DFT results

ClF$_3$ on amorphous HfO$_2$ with 6.7 OH/nm², undissociated, 0.84 molecules/nm² / rev-vdW-DF2//r2SCAN+rVV10 (remark: not checked against measurements; one small patch, and a learned potential made the glass; at best metastable, as a reacted form is lower in r2SCAN+rVV10) / E$_{ads}$ (negative for stable adsorption) -1.37 eV
LaMgSi2 (I41/amd), r2SCAN structure / HSE06 + Boltzmann transport with a constant relaxation time (remark: the same calculation in r2SCAN missed its lab check on Hall coefficients for a constant mean free path; so anisotropic that a polycrystal's value can lie far from the mean) / ordinary low-field Hall coefficient R$_H$ for B ∥ a at 295 K (negative for electrons) -4.11 ×10⁻¹⁰ m³/C / ordinary Hall coefficient R$_0$ in the low-field limit (T = 295 K, H ∥ c, negative for electrons) -5.13 ×10⁻¹⁰ m³/C / ordinary R$_H$ at 295 K (low-field limit, directional average, negative if electron-like) -4.45 ×10⁻¹⁰ m³/C
clean (100) surface of TiN, reaction SiMe2(NMe2)2 → C6H17N2Si* + H* (by C-H scission, on the surface's metal atoms; SiMe2(NMe2)2 = bis(dimethylamino)dimethylsilane), 1.16 nm² surface unit cell / r2SCAN+rVV10 (remark: not checked against measurements) / reaction energy from the separated reactants to the adsorbed products -1.25 eV
clean Co(0001) surface, reaction BuSH → SBu* + H* (by S-H scission; BuSH = butanethiol), 0.84 nm² supercell, gas pressure 10 Pa / transition-state theory on optB88-vdW//r2SCAN+rVV10 (remark: r2SCAN+rVV10 missed its lab check on sticking probabilities) / Arrhenius activation energy for reaction from the adsorbed state (250 °C) 0.24 eV / log10 of the first-order rate constant for reaction of the adsorbed species, in s⁻¹, at 250 °C 10.1 / base-10 logarithm of the reverse rate coefficient in s⁻¹ at 250 °C 0.1 / log10 of the reaction probability at 250 °C 0.0
amorphous In-Ga oxide (In:Ga = 1:5), Ga atom (bonded to 4 O; 3.39 Å from the defect) at interstitial H (charge +1; as a hydroxyl; nearest metals Ga at 2.3 Å, Ga at 2.4 Å, Ga at 2.5 Å, Ga at 2.8 Å and Ga at 3.4 Å) / r²SCAN (remark: such values missed their lab check; a learned potential made the glass; includes a lasting rearrangement of the glass) / ⁷¹Ga C_Q 16.9 MHz / EFG tensor asymmetry 0.88
gaseous Me2CO, name: acetone / ωB97M-V//ωB97X-D3(BJ) / cation energy change on optimisation from the neutral molecule's geometry -0.08 eV
In-Ga-Zn oxide (amorphous, 5:1:3 metal atomic ratio), O atom (bonded to 2 In and 1 Ga; 3.28 Å from the defect) at an O vacancy (charge 0; the missing O was bonded to 3 In and 1 Zn; nearest metals In at 1.7 Å, In at 1.9 Å, Zn at 2.2 Å, In at 2.7 Å and In at 3.5 Å) / HSE06 on r2SCAN geometries (remark: such values missed their lab check; a learned potential made the glass) / C_Q(¹⁷O) 5.37 MHz
tetragonal Hf$_{0.5}$Zr$_{0.5}$O$_2$ in P42/nmc with Y at 3.12% and Ga at 3.12% of the cation sites and O vacancies at 1.56% of the O sites for charge neutrality, relaxed lattice parameters and positions (zero stress), one Hf$_{15}$Zr$_{15}$YGaO$_{63}$ SQS, no configurational averaging / GGA-PBEsol (remark: not checked against measurements; the tetragonal cell is distorted, and is tetragonal only on average) / average ion-clamped dielectric constant ε$_∞$ 5.27
AlH(CH$_3$)$_2$I + TaI$_4$ → Al(CH$_3$)$_2$I + TaHI$_4$ reaction with all species adsorbed on Al-terminated Al$_3$Ta(110) / r2SCAN+rVV10//rev-vdW-DF2 (remark: the same calculation in rev-vdW-DF2 missed its lab check; close to its periodic image, so may depend on the cell's size; only an estimate, as no saddle converged; further bonds break past the saddle) / E$_a$ relative to separately adsorbed reactants 1.37 eV
clean W(110) surface, reaction HfCp2Me2 → Hf(C5H5)2Me* + Me* (HfCp2Me2 = bis(cyclopentadienyl)dimethylhafnium) at a full inhibitor layer of bis(dimethylamino)dimethylsilane (bound by SiMe2(NMe2)2 → SiC4H12N* + C2H6N*; 1.3 per nm²), 1.48 nm² supercell, gas pressure 10 Pa / transition-state theory on rev-vdW-DF2//r2SCAN+rVV10 (remark: not checked against measurements; an unconfirmed saddle; the inhibitors move aside, over an unknown barrier; with estimated vibrations) / log10 of the first-order rate constant for reaction of the adsorbed species, in s⁻¹, at 250 °C -9.5
Mo (Im-3m), free-standing 1.04 nm diameter [110] nanowire, 24 atoms per repeat / r²SCAN / proportion of bulk bonds up to 3.28 Å long missing from the unrelaxed as-cut structure 27 % / undercoordinated atom fraction (as cut, before relaxation) 75 %
clean NiSi(010) (Pnma setting, b the shortest axis), HfCl4 adsorbed, 1.13 nm² surface unit cell / RPBE//r2SCAN+rVV10 (remark: not checked against measurements; includes a rearrangement of the surface; the slab has a lower form) / molecular adsorption energy (negative if bound) -0.02 eV
ZrVP (Pnma), r2SCAN structure, axes b < a < c / GGA-PBEsol / ballistic-limit conductance per cross-sectional area, current crossing the (001) plane 0.386 ×10¹⁵ S/m² / ballistic-limit conductance per cross-sectional area, current crossing the (100) plane 0.414 ×10¹⁵ S/m² / ballistic-limit conductance per cross-sectional area, current crossing the (010) plane 0.360 ×10¹⁵ S/m² / ballistic-limit conductance per cross-sectional area, current crossing the (110) plane 0.368 ×10¹⁵ S/m² / ballistic-limit conductance per cross-sectional area, current crossing the (101) plane 0.405 ×10¹⁵ S/m² / ballistic-limit conductance per cross-sectional area, current crossing the (011) plane 0.355 ×10¹⁵ S/m²
elementary step WOF₄* + SiI₃* → WOF₃* + SiFI₃* on Si-terminated tetragonal WSi₂(112) / rev-vdW-DF2 (remark: this method missed its lab check; further bonds break past the saddle) / E$_a$ relative to separately adsorbed reactants 0.45 eV
gas-phase reaction Se(OtBu)2 + H2O → Se(OH)(OtBu) + tBuOH / ωB97M-V//PBE0-D3(BJ) (remark: not checked against measurements) / ΔrH(298 K) 14.2 kJ/mol / reaction Gibbs free energy at 298 K and 1 bar 2 kJ/mol / reaction Gibbs free energy at 500 K and 1 bar -8 kJ/mol / reaction Gibbs free energy at 700 K and 1 bar -18 kJ/mol
gaseous PbOF2⁺, doublet, cation of: difluorooxolead / ωB97X-D3(BJ) / harmonic frequency 1 of 6 (lowest to highest) 76 cm⁻¹ / harmonic frequency 2 of 6 (lowest to highest) 114 cm⁻¹ / harmonic frequency 3 of 6 (lowest to highest) 133 cm⁻¹ / harmonic frequency 4 of 6 (lowest to highest) 583 cm⁻¹ / harmonic frequency 5 of 6 (lowest to highest) 657 cm⁻¹ / harmonic frequency 6 of 6 (lowest to highest) 665 cm⁻¹